Formula	Symmetry	Case	measured	Theory	Remark	Result
Zr7NbNi	Fmm2	-	-	r2SCAN meta-GGA	doubtful: the cell and its end members may not have kept one structure	mixing energy relative to Zr8Ni and Nb8Ni in the I4/mmm structure 46.97 meV/atom
magnesium orthogermanate	Fd-3m	-	shear modulus = 110 GPa (spinel, single crystal, 298 K), C11 = 300 GPa (spinel, single crystal, 298 K), C12 = 118 GPa (spinel, single crystal, 298 K), C44 = 126 GPa (spinel, single crystal, 298 K)	MACE-MPA-0 (machine-learned potential)	-	arithmetic mean of the Voigt and Reuss shear moduli 94.25 GPa; E_Hill 235.1 GPa; c11 258.2 GPa; c12 103.3 GPa; c44 107.5 GPa; Poisson's ratio ν_H in the Hill approximation 0.247
PtNi5Al6	P4/mmm	-	-	vdW-DF2	-	mean density of states in a window of roughly ±0.4 eV centred on E_F 0.399 states/eV per atom
Rh2Ge	-	(100)-oriented slab, ≈11 Å thick, Rh → Ir substitution at the outermost Rh sites	-	r2SCAN meta-GGA	-	computed electronic band gap 0.00 eV
Mn3P	Cmcm	(001) surface, 6.9 Å film	-	r2SCAN+rVV10	not the ground state; doubtful: it includes the strain energy of another functional's geometry	surface energy σ 1.50 J/m^2
lead hexafluorozirconate(110) slab	Cmme	15.6 Å thick layer	-	r2SCAN meta-GGA	-	ionization potential 8.73 eV
Mg4VO5	I4/m	(001) surface, 6.4 Å film	-	N12-SX	not the ground state	CBM depth below vacuum 1.25 eV
Cd4Hg3S6Se	R3m	neutral antisite Se on the S sublattice (site 1 of 6), periodic cell with 42 atoms	-	PBE0	-	computed energy gap between occupied and unoccupied states 1.299 eV
Y2CF2	-	(11-20)-oriented slab, thickness: approx. 7 Å, indexing: ordered cell, substitution: Bi for outermost Y	-	HSEsol	-	computed direct band gap 1.520 eV
Sc3Ga4AlAs8	Pm	-	-	PET-OMat-S (machine-learned potential)	-	arithmetic mean of the Voigt and Reuss shear moduli 15.91 GPa; E_Hill 43.57 GPa; highest zone-center phonon frequency of the computed cell 337.1 1/cm; Poisson's ratio ν_H in the Hill approximation 0.369; longitudinal wave velocity of the polycrystalline aggregate 4.285 km s⁻¹; S-wave velocity of the polycrystalline material 1.950 km s⁻¹
Fr8Pd4SbAs3	Imm2	-	-	PET-MAD-S 1.6 (machine-learned potential)	-	B_0 22 GPa
Y2SSeH2(11-20) slab	P-3m1	5.6 Å thick layer	-	HSE06 hybrid DFT	-	surface energy σ 1.12 J/m^2
MoCo2Cu	I4/mmm	-	-	HSE06 hybrid DFT	-	computed electronic band gap 0.00 eV
SrCuAs(11-20) slab	P-6m2	4.2 Å thick layer	-	r2SCAN meta-GGA	-	surface energy σ 0.90 J/m^2
CsK2PdF5	P4/mbm	neutral F vacancy (6-fold site), periodic cell with 36 atoms	-	HSE06 hybrid DFT	-	computed largest energy gap near the Fermi level 3.277 eV; computed energy gap between occupied and unoccupied states 3.277 eV; net spin magnetisation per cell 1 μB; maximum local spin moment 0.665 μB
H2NiC2N4	Pnnm	Bi-on-Ni substitution, substitution level 1/4	-	DFT (PBEsol)	doubtful	computed largest energy gap near the Fermi level 0.751 eV
Si3Ge2Sn	I-4m2	-	-	DFT-LDA	-	c33 130.6 GPa; c44 62.82 GPa; Poisson's ratio ν_H in the Hill approximation 0.224; empirically estimated Vickers hardness 7.982 GPa
LuAlF6	Fm-3m	-	-	r2SCAN meta-GGA	-	formation enthalpy -4.12 eV atom⁻¹
Ti4GaC2S	P-6m2	-	-	HSE06 hybrid DFT	-	mean density of states in a window of roughly ±0.4 eV centred on E_F 0.236 states/eV per atom
TaTe4	C2/c	Al substituting for Ta, 1 in 6	-	HSE06 hybrid DFT	-	computed energy gap between occupied and unoccupied states 0.000 eV
Ru3RhCo3(11-20) slab	R3m	3.9 Å thick layer	-	DFT (PBEsol)	-	computed electronic band gap 0.00 eV
Ag2RhBr6	P-31m	-	-	PBEsol+DMFT	-	maximum PM-phase persistent d-shell moment 0.000 μB; largest instantaneous d-electron local moment 1.146 μB
CsCl-type RhIn	-	Si-on-In substitution, 12.5% Si-doped	-	rSCAN	-	mean density of states in a window of roughly ±0.4 eV centred on E_F 0.559 states/eV per atom
HfMoFe4	F-43m	neutral Mo vacancy, periodic cell with 24 atoms	-	DFT-LDA	-	mean density of states in a window of roughly ±0.4 eV centred on E_F 1.484 states/eV per atom; spin polarisation near the Fermi level -3.75 %; net spin magnetisation per cell 12.62 μB; maximum local spin moment 0.899 μB